First-principles data

Q: What does r2SCAN+rVV10 give for Nb ad-cluster of 3 atoms on a freestanding MoS$_{2}$ sheet one layer thick, lacking one in 16 of its top S atoms (lowest-energy structure lying parallel to the surface) (remark: the flat form isn't level)?
A: The shortest Nb-Nb distance within the cluster is 2.48 Å, the shortest distance to a surface S atom is 2.40 Å, the net Bader charge on the cluster is 1.68 e, the net Hirshfeld spin moment on the cluster is 0.9 μB and the adhesion energy against the free cluster frozen in this shape (positive if bound) is 7.53 eV.